Computed values

Co$_{2}$Ge$_{2}$Lu (space group I4/mmm) by MACE-MPA-0 (machine-learned potential) (remark: without LO-TO splitting) -> top optical phonon 269 cm-1
AuTa (space group Cmme), external pressure of 10 GPa by MACE-MPA-0 (machine-learned potential) (remark: doubtful: it relaxed to a cell whose proportions differ from the given one's by over 8%) -> volume 17 Å³/atom